DFT results

crystal; symmetry; system; functional; result
tetragonal CoCrNi2; P4/mmm, #123; -; r2SCAN; "near-Fermi-level density of states (DOS, window half-width ≈ 0.4 eV) 1.108 states/eV per atom; degree of spin polarisation around EF 33.73 %; largest on-site spin moment 2.213 μ_B"
trigonal CN3Nb2Ta2; P-3m1, #164; O dopant on a N site (next to 6 Ta), 8.33% O substitution; r2SCAN; near-Fermi-level density of states (DOS, window half-width ≈ 0.4 eV) 0.328 states/eV per atom